DFT results

At the DFT-r2SCAN level, Ag$_3$ReBr$_2$F$_6$ (C2/m) shows a magnetic moment of 0.0 Bohr magnetons per atom. At the DFT-r2SCAN level, Gd3NiAlS7 (P63) shows a conduction-band effective mass of 7.20 m_e. At the DFT-r2SCAN level, Y$_2$AgAu$_4$Ga$_3$ (P$\bar{4}$m2) shows a R at λ = 450 nm of 41 %, a R at λ = 550 nm of 55 %, a R at λ = 633 nm of 69 % and a R at λ = 650 nm of 69 %. According to r²SCAN+U+rVV10, RbMoBr3Cl3 (Cm) has a conduction-band effective mass of 1.80 m_e. According to DFT-r2SCAN, EuAg4Sb2 (R-3m) has a plasma energy of 2.79 eV, a root-mean-square Fermi velocity of 5.42 ×10⁵ m/s, a λ × ρ$_0$ of 37.0 ×10⁻¹⁶ Ω m², a minimum plasma frequency of 2.71 eV, a largest principal plasma frequency of 2.96 eV and an electrical resistivity times electron mean free path (ρ·λ) for transport along the best axis of 35.4 ×10⁻¹⁶ Ω m². According to DFT-HSE06, SrGeF$_6$ (strontium hexafluorogermanate) (R$\bar{3}$) has a calculated direct gap E$_g$^dir of 8.94 eV and a calculated E$_g$^SOC of 8.79 eV. At the DFT-r2SCAN level, MnPd5Au2 (I4/mmm) shows a calculated E$_g$^SOC of 0.00 eV. According to DFT-r2SCAN, NbV$_2$Ga (P4/mmm) has a number of electrons in occupied 4d states per Nb atom of 4.4, an E$_F$-referenced center of mass of the occupied Nb 4d partial DOS of -2.20 eV, a number of electrons in occupied 3d states per V atom of 3.9, an E$_F$-referenced center of mass of the occupied V 3d partial DOS of -1.75 eV, a number of electrons in occupied 4s states per Ga atom of 1.1 and an E$_F$-referenced center of mass of the occupied Ga 4s partial DOS of -7.22 eV. At the r²SCAN+rVV10 level, Sc(NH$_3$)Cl$_3$ (P$\bar{1}$) shows an energy above the hull (EAH) of 0.0 meV atom⁻¹, a cohesive energy of the solid of 4.01 eV/atom and a theoretical density of 2.11 g/cm³. At the r²SCAN+rVV10 level, Cs$_3$PaCl$_8$ (I$\bar{4}$2m) shows an energy separation ΔE to the next valence band of 0.00 eV. According to r²SCAN+rVV10, Cs3RbCl4 (Cmmm) has a minimum Rb–Cl interatomic distance of 3.34 Å and a minimum Cs–Cl interatomic distance of 3.42 Å. According to DFT-r2SCAN, FeZn4 (I4/m) has a formation enthalpy of 0.0 eV/atom.